r2SCAN predicts that LiMgZnTa2N5 in Cc has a net moment of 0.00 μB per atom.
r2SCAN+rVV10 predicts that La2MgTe4 in Fd-3m has a volume of 38.6 Å³ per atom.
r2SCAN gives LaCm3Co8 in P-4m2 a density of 11.61 g/cm³, an energy above competing phases of 51 meV/atom, a cohesive energy of 4.43 eV/atom and a states at Fermi level of 0.62 per eV per atom.
r2SCAN+rVV10 predicts that Mg4InPSe4 in P3m1 has a calculated band gap of 0.00 eV.
PBEsol predicts that CrTiNb8O7 in P4/mmm has a shear modulus of 97 GPa and a Young's modulus of 256 GPa.
derived from r2SCAN and from the RPA on formation and cohesion (on r2SCAN's orbitals) predicts that CoPSe in Pmn21 has an excess of the RPA's formation energy over the functional's of -0.02 eV per atom.
r2SCAN gives a (11-20)-oriented surface of NaAuF2 in R-3m a surface energy of 0.35 J/m².
HSE06 predicts that LuIrO4 in Pnnm has an energy of formation of -1.91 eV per atom.
r2SCAN predicts that FeAl2Ge in I4mm has a volume of 16.7 Å³ per atom.
r2SCAN gives WMo2C3 in P-62m a volume of 10.4 Å³ per atom.
r2SCAN+U predicts that CoHf2O5 in Cc has a net moment of 0.00 μB per atom.
r2SCAN gives the (001) surface of Nb6WBi in P4/nmm a surface energy of 0.14 J/m².
r2SCAN+rVV10 gives CdZnSnSb2Te in P3m1 a volume of 32.5 Å³ per atom.
HSE06 predicts that SrNi4O8 in R-3m has a calculated band gap of 1.71 eV.
r2SCAN+rVV10 predicts that NiCuAuSe in Cmcm has a volume of 17.2 Å³ per atom.
r2SCAN+rVV10 predicts that Ga3SbAs2 in Imm2 has a volume of 24.4 Å³ per atom.
r2SCAN predicts that NiPd6Sb in Fm-3m has a density of 11.18 g/cm³, a cohesive energy of 4.17 eV/atom and a states at Fermi level of 0.60 per eV per atom.
r2SCAN gives MnSc2S4 in Imma a bulk modulus of 77 GPa.
r2SCAN+rVV10 predicts that Cr2Sn2S5 in C2/m has a volume of 22.9 Å³ per atom.
r2SCAN predicts that Mg3Ru2In5 in Cmcm has a density of 6.45 g/cm³, an energy above competing phases of 1 meV/atom, a cohesive energy of 3.16 eV/atom and a states at Fermi level of 0.33 per eV per atom.
r2SCAN+rVV10 gives Zn2Nb2Te5 in P1 an energy of formation of -0.48 eV per atom.
r2SCAN gives BaZnSb2O5 in I-4c2 a calculated band gap of 2.81 eV.
r2SCAN+rVV10 gives Mg2SnPBr3 in P-3m1 a density of 3.99 g/cm³, an energy above competing phases of 38 meV/atom and a cohesive energy of 3.33 eV/atom.
GW (G₀W₀@r2SCAN) gives NaLiLu2(NO3)8 in P1 a calculated band gap of 7.45 eV.